| Formula | Symmetry | System | Functional | Remark | Result |
|---|---|---|---|---|---|
| reaction of [ScF$_2$(H$_2$O)$_4$]⁺ with F⁻ in water to give dissolved [ScF$_3$(H$_2$O)$_3$] and H$_2$O | - | - | PBE0-D3(BJ)/SMD//B3LYP-D4 with 12 explicit outer waters | the same calculation in ωB97M-V/SMD missed its lab check; the method's mean absolute error on like measurements is 2.2 log units | log10 of the stability constant at 25 °C 0.7 |
| 180° polarization domain wall on (11$\bar{2}$0) in wurtzite-structure Ga$_{0.750}$Sc$_{0.250}$N | - | {11-20} inversion domain boundary, 240 sites, one random draw of the alloy disorder | r2SCAN+rVV10 | not checked against measurements | wall energy 301 mJ/m²; average activation energy per unit wall area for moving a flat domain wall by one step 210 mJ/m² |
| zinc blende aluminum phosphide | - | Si substitutional on Al (SiAl), q = +1, defect density 1×10²⁰ cm⁻³, without phonon-carrier scattering | HSE06 (partly with r2SCAN force constants) + T-matrix and Boltzmann transport | the same calculation in r2SCAN missed its lab check on dopants that give free carriers; the defect's scattering is probably a little low | mean phonon-defect scattering rate τ⁻¹ at 1 THz from the force-constant perturbation V$_K$ alone 0.012 ns⁻¹; mean phonon-defect scattering rate τ⁻¹ at 1.5 THz from the force-constant perturbation V$_K$ alone 0.065 ns⁻¹; mean phonon-defect scattering rate τ⁻¹ at 2 THz from the force-constant perturbation V$_K$ alone 0.24 ns⁻¹; mean phonon-defect scattering rate τ⁻¹ at 3 THz from the force-constant perturbation V$_K$ alone 2.9 ns⁻¹; mean phonon-defect scattering rate τ⁻¹ at 4 THz from the force-constant perturbation V$_K$ alone 16 ns⁻¹; mean phonon-defect scattering rate τ⁻¹ at 6 THz from the force-constant perturbation V$_K$ alone 39 ns⁻¹ |
| amorphous indium gallium oxide with an atomic In:Ga ratio of 1:2 | - | O atom (neighbours Ga at 1.81 Å (which has 4 O), Ga at 1.90 Å (6 O), In at 2.02 Å (5 O); 2.5 Å from the defect) at an O vacancy holding one H (charge +1; as H on metal; the missing O was bonded to 2 In and 2 Ga; nearest metals Ga at 1.8 Å, Ga at 2.2 Å, In at 2.3 Å, In at 2.7 Å and Ga at 3.5 Å) | DFT-r2SCAN | such values missed their lab check; a learned potential made the glass; includes a lasting rearrangement of the glass | C_Q(¹⁷O) 5.44 MHz; EFG asymmetry parameter η 0.07 |
| gas-phase dissociative electron attachment e⁻ + SbMe2(NHMe) → SbMe2 + NHMe⁻ | - | - | r2SCAN-D4//ωB97X-D3(BJ) | not checked against measurements | 0 K thermochemical limit for the reaction 2.01 eV |
| bare TiN(100) | - | MoO2Br2 adsorbed, 1.16 nm² cell | RPBE//r2SCAN+rVV10 | not checked against measurements | non-dissociative adsorption energy (negative if bound) -2.40 eV |
| tetragonal titanium trialuminide | I4/mmm | aluminum–titanium divacancy, D0_22 structure | DFT-PBEsol | not checked against measurements | association energy (positive if bound) for Al vacancy and Ti vacancy 0.36 eV |
| orthorhombic Cd$_2$Ca | Imma | r2SCAN-relaxed structure, a < b < c | r2SCAN + spin-orbit coupling + Boltzmann transport with a constant mean free path | the same calculation in r2SCAN missed its lab check; a component's sign depends on the scattering that is assumed | ordinary R$_H$ (B ∥ a, B → 0, 295 K) 0.798 ×10⁻¹⁰ m³/C; weak-field ordinary Hall coefficient at 295 K with the magnetic field along the b axis 0.019 ×10⁻¹⁰ m³/C; low-field ordinary Hall coefficient R$_H$ at 295 K for B ∥ c -0.302 ×10⁻¹⁰ m³/C; ordinary R$_H$ at 295 K (low-field limit, directional average, negative if electron-like) 0.172 ×10⁻¹⁰ m³/C |